| compound | symmetry | case | method | remark | result |
|---|---|---|---|---|---|
| SrCa3Ag2Pd2 | P-4m2 | - | DFT (r2SCAN) | - | density 5.426 g/cm³; mean distance to the nearest neighbour 3.126 Å; lattice constant a 5.156 Å; lattice constant c 7.325 Å; mean distance from Pd to its 14 nearest neighbours 3.373 Å; mean distance from Ag to its 14 nearest neighbours 3.373 Å |
| KH8N3 | C2221 | neutral H vacancy (site 1 of 4), 48-atom cell | MGGAC | - | net spin moment of the cell 0.999 μB; largest spin moment on one atom 0.625 μB |
| MgMoF6 | C2/m | freestanding sheet, 1-layer-thick film | HSE06+D3 | - | largest spin moment on one atom 1.743 μB |
| LaY14Zr | P4/mmm | V_Y^{0} (site 2 of 5), 32-atom supercell | DFT (r2SCAN) | - | mean outward shift of the defect site's first shell of neighbours 0.027 Å; largest shift of a host atom 0.073 Å |
| CaNi2Pd2Ga6 | Amm2 | - | hybrid DFT (HSE06) | - | energy of formation -0.6 eV/atom |
| tetragonal rutile VO2 | - | Pb_V, sublattice concentration 1/8 | DFT (r2SCAN) | - | lattice constant a 4.557 Å; lattice constant c 2.960 Å; mean distance from the doped site to its 6 nearest neighbours 2.152 Å; change in volume per atom 5.389 % |
| BaCuSn | P-6m2 | - | DFT-PBEsol | - | lattice constant a 4.447 Å; lattice constant c 5.068 Å |
| CaSnP2O8 | C2/m | - | DFT-PBEsol | - | onset of strong absorption (10 per μm) 4.827 eV; reflectance at 589 nm 8.262 %; refractive index at 589 nm 1.807; extinction coefficient at 589 nm 0.000; refractive index at 193 nm 1.899; extinction coefficient at 193 nm 0.231 |
| HfNi2As2 | P-3m1 | (11-20) surface, 3.9 Å thick layer | DFT (LDA) | - | density of states within about 0.2 eV of the Fermi level 0.754 states/eV per atom |
| K2Pd2CoS4 | Fmmm | (110) surface, 5.3 Å thick layer | HISS | - | largest spin moment on one atom 2.114 μB |
| Ru3CoRh2Al6 | Cmmm | - | DFT (r2SCAN) | - | energy of formation -0.9 eV/atom |
| Zr2S3 | C2/m | (010) surface, 16.1 Å thick layer | hybrid DFT (HSE06) | doubtful: it includes the strain energy of another functional's geometry | surface energy 0.7 J/m2 |